TASK gives trigonal GaB2N2P (P3m1, #156) (at 15 GPa) an effective mass of electrons of 0.38 mₑ.
PBE gives monoclinic ordered Ge1.5Si1.5N4 (C2, #5) an effective mass of electrons of 0.37 mₑ.
PBEsol predicts that trigonal ordered ZnS0.5Se0.5 (P3m1, #156) (ε_biax = +1.5% in the (0001) plane) has an effective mass of electrons of 0.14 mₑ.
PBEsol predicts that rhombohedral InSc3O6 (R3, #146) has an effective mass of electrons of 0.57 mₑ.
LDA predicts that hexagonal sodium monosulfide (P63/mmc, #194) (at 2 GPa) has an effective mass of electrons of 0.23 mₑ.
PBEsol gives monoclinic Ga5AlN6 (Cm, #8) an effective mass of electrons of 0.20 mₑ.
PBE+D3(BJ) predicts that InGaAs2 (P-4m2) (on the lattice of InGaP2) has an effective mass of electrons of 0.04 mₑ.
r2SCAN predicts that orthorhombic Pb3ZrSn2O9 (Pmm2, #25) has an effective mass of electrons of 0.41 mₑ.
revPBE+D3(BJ) predicts that trigonal In2Ga2S3Se (P3m1, #156) has an effective mass of electrons of 0.16 mₑ.
GLLB-SC gives trigonal titanium orthosilicate (P-3m1, #164) an effective mass of electrons of 1.54 mₑ.
GFN1-xTB (tight binding) gives cubic NaAg3Cl4 (P-43m, #215) an effective mass of electrons of 1.11 mₑ.
rev-vdW-DF2 gives trigonal MgZn2O3 (P3m1, #156) (at 16 GPa) an effective mass of electrons of 0.23 mₑ.